Q: What does r²SCAN give for the N_O defect in a-In-Ga-O (In/Ga = 1/1) (O site, d(Ga–O) = 1.84, 1.86 Å and d(In–O) = 2.08 Å in the defect-free cell) (remark: a learned potential made the glass; not checked against measurements, and a related check on crystals missed; a single hole may be bound too weakly; one site in one model)?
A: The effective correlation energy U_eff is 0.22 eV.

Q: What does HISS give for a Ge vacancy near the interface of SiO2 on relaxed Si0.75Ge0.25(001) (in the Si0.75Ge0.25, 7.9 Å away from interface 1, site bonded to 1 germanium and 3 silicon atoms) (remark: one site in one model; the same calculation in HSE06 missed its lab check)?
A: The effective correlation energy U_eff at charge state +1 is 0.58 eV and the effective correlation energy U_eff at charge state 0 is 0.17 eV.

Q: What does HISS give for nitrogen incorporated in place of oxygen in the amorphous InGaZnO4 network (O site, defect-free cell: d(O–Zn) = 1.97 Å, d(O–Ga) = 2.01 Å, d(O–In) = 2.11, 2.54 Å) (remark: a learned potential made the glass; not checked against measurements, and a related check on crystals missed; a single hole may be bound too weakly; one site in one model)?
A: The effective correlation energy U_eff is 0.54 eV.

Q: What does DD-PBE0 give for an O-O dimer formed by self-trapped holes (peroxide, defect charge +2) in an amorphous oxide with cation ratio In:Ga:Zn = 3:2:1 (on atoms within a few Å of an O site at the top of the valence band, originally bonded to Zn at 1.90 Å, Ga at 1.90 Å, Zn at 1.97 Å, In at 2.18 Å) (remark: a learned potential made the glass; not checked against measurements, and a related check on crystals missed; a single hole may be bound too weakly; one site in one model; includes a lasting rearrangement of the glass)?
A: The effective correlation energy U_eff is -0.32 eV.

Task: estimate the r²SCAN result for V_O defect in the interface region of a-Al2O3 on a-In3GaZn2O8 (4.2 Å deep in the a-Al2O3 layer measured from interface 2, bonded to 3 Al) (remark: one site in one model; not converged with the cell's size; an unsure charge correction; a lower structure may be missing; the same calculation in HSE06 missed its lab check).
Answer: effective correlation energy U_eff at charge state +1 -0.85 eV

Task: estimate the HSE result for interstitial C near the interface of SiO2 with the polar 4H-SiC faces, (0001) and (000-1) (1.0 Å into the amorphous SiO2 from interface 1, the Si face, (0001), of 4H-SiC against SiO2, bonded to 1 H + 1 O + 1 Si at charge +2, bonded to 1 O + 3 Si at charge -2) (remark: one site in one model; includes a wider rearrangement of the stack; the defect moves or rebonds away from this site; this method missed its lab check).
Answer: effective correlation energy U_eff at charge state 0 4.37 eV and effective correlation energy U_eff at charge state -1 -0.47 eV

Q: What does DD-PBE0 give for interstitial O in amorphous In-Ga-Zn oxide (In:Ga:Zn = 1:1:2) (at a site where it rests at charge 0 as a peroxide ion, with O bonded to Ga at 1.94 Å, Zn at 1.98 Å, Zn at 2.24 Å, and O bonded to Zn at 2.09 Å, Zn at 2.22 Å) (remark: a learned potential made the glass; not checked against measurements, and a related check on crystals missed; a single hole may be bound too weakly; one site in one model)?
A: The effective correlation energy U_eff is -0.94 eV.

Q: What does r²SCAN give for oxygen interstitial (O_i) in a-In-Ga-Zn-O with In:Ga:Zn = 2:1:1 (site where the 0 charge state forms a peroxide anion, one O coordinated to three In at 2.25, 2.27 and 2.28 Å, the other to two In at 2.15 and 2.59 Å) (remark: a learned potential made the glass; not checked against measurements, and a related check on crystals missed; a single hole may be bound too weakly; one site in one model; a lower form of another sort isn't counted)?
A: The effective correlation energy U_eff is -0.29 eV.